amorphous mixed oxide of indium, gallium and zinc in the atomic proportions 4:2:3, Ga atom (with a share of the trapped electrons; neighbours O at 1.89, 1.93 and 1.94 Å; nearest metal Zn at 2.68 Å; 1.66 Å from the defect) at an O vacancy holding one H (charge -1; as H on metal; the missing O was bonded to 1 In, 1 Ga and 2 Zn; nearest metals Ga at 1.7 Å, Zn at 1.9 Å, Zn at 1.9 Å, In at 2.6 Å and Ga at 3.2 Å) / r2SCAN meta-GGA (remark: a learned potential made the glass; metals trap two of the electrons, and in HSE06 such forms are almost never as stable as charge +1) / s-electron gain inside the atomic sphere vs. the same atom with no defect: 0.08
indium zinc oxide (amorphous, 2 In per 1 Zn), In atom (with a share of the trapped electrons; neighbours O at 2.20, 2.26, 2.30 and 2.53 Å; nearest metal Zn at 2.80 Å; 2.45 Å from the defect) at interstitial H (charge -1; as a hydroxyl; nearest metals In at 2.4 Å, In at 2.7 Å, In at 2.7 Å, In at 2.8 Å and Zn at 2.8 Å) / r2SCAN meta-GGA (remark: a learned potential made the glass; the structure isn't a minimum in HSE06; it may ionize in a larger cell; metals trap two of the electrons, and in HSE06 such forms are almost never as stable as charge +1) / s-electron gain inside the atomic sphere vs. the same atom with no defect: 0.16
amorphous mixed oxide of indium, gallium and zinc in the atomic proportions 2:3:1, In atom (with a share of the trapped electrons; neighbours O at 2.14, 2.15, 2.19 and 2.23 Å; nearest metal In at 2.92 Å; 2.05 Å from the defect) at an O vacancy holding one H (charge -1; as H on metal; the missing O was bonded to 2 In and 2 Ga; nearest metals In at 1.6 Å, In at 2.1 Å, Ga at 2.2 Å, Ga at 2.3 Å and Zn at 3.4 Å) / r2SCAN meta-GGA (remark: a learned potential made the glass; metals trap two of the electrons, and in HSE06 such forms are almost never as stable as charge +1) / s-electron gain inside the atomic sphere vs. the same atom with no defect: 0.12
gallium zinc oxide (amorphous, 5 Ga per 1 Zn), Zn atom (with a share of the trapped electrons; neighbours O at 1.96, 2.00 and 2.09 Å; nearest metal Ga at 2.45 Å; 3.05 Å from the defect) at interstitial H (charge -1; as a hydroxyl; nearest metals Ga at 2.3 Å, Ga at 2.6 Å, Ga at 2.7 Å, Zn at 3.0 Å and Ga at 3.2 Å) / r2SCAN meta-GGA (remark: a learned potential made the glass; metals trap two of the electrons; includes a lasting rearrangement of the glass) / s-electron gain inside the atomic sphere vs. the same atom with no defect: 0.09
indium gallium oxide (amorphous, 1 In per 5 Ga), Ga atom (with a share of the trapped electrons; neighbours O at 1.81, 1.89 and 1.91 Å; nearest metal In at 2.48 Å; 2.23 Å from the defect) at an O vacancy holding one H (charge -1; as H on metal; the missing O was bonded to 1 In and 2 Ga; nearest metals In at 1.8 Å, Ga at 2.0 Å, Ga at 2.2 Å, Ga at 3.3 Å and Ga at 3.5 Å) / r2SCAN meta-GGA (remark: a learned potential made the glass; metals trap two of the electrons, and in HSE06 such forms are almost never as stable as charge +1) / s-electron gain inside the atomic sphere vs. the same atom with no defect: 0.11
amorphous mixed oxide of indium, gallium and zinc in the atomic proportions 3:2:1, In atom (with a share of the trapped electrons; neighbours O at 2.11, 2.12, 2.21, 2.48 and 2.48 Å; nearest metal In at 3.02 Å; 4.49 Å from the defect) at an O vacancy holding one H (charge -1; as H on metal; the missing O was bonded to 2 In, 1 Ga and 1 Zn; nearest metals Zn at 1.8 Å, Ga at 2.0 Å, In at 2.2 Å, In at 2.6 Å and In at 3.3 Å) / r2SCAN meta-GGA (remark: a learned potential made the glass; it may ionize in a larger cell; metals trap two of the electrons, and in HSE06 such forms are almost never as stable as charge +1; includes a lasting rearrangement of the glass) / s-electron gain inside the atomic sphere vs. the same atom with no defect: 0.09
gallium zinc oxide (amorphous, 1 Ga per 5 Zn), Ga atom (with a share of the trapped electrons; neighbours O at 1.91, 1.98 and 1.99 Å; nearest metal Zn at 2.44 Å; 1.62 Å from the defect) at an O vacancy holding one H (charge -1; as H on metal; the missing O was bonded to 1 Ga and 3 Zn; nearest metals Ga at 1.6 Å, Zn at 1.8 Å, Zn at 2.1 Å, Zn at 2.7 Å and Ga at 3.2 Å) / r2SCAN meta-GGA (remark: a learned potential made the glass; metals trap two of the electrons, and in HSE06 such forms are almost never as stable as charge +1) / s-electron gain inside the atomic sphere vs. the same atom with no defect: 0.13
amorphous In-Zn oxide (In:Zn = 1:5), Zn atom (with a share of the trapped electrons; neighbours O at 1.98, 2.06 and 2.09 Å; nearest metal Zn at 2.60 Å; 1.67 Å from the defect) at an O vacancy (charge 0; the missing O was bonded to 1 In and 3 Zn; nearest metals Zn at 1.7 Å, Zn at 1.7 Å, Zn at 1.7 Å, In at 2.5 Å and In at 3.4 Å) / r2SCAN meta-GGA (remark: a learned potential made the glass) / s-electron gain inside the atomic sphere vs. the same atom with no defect: 0.08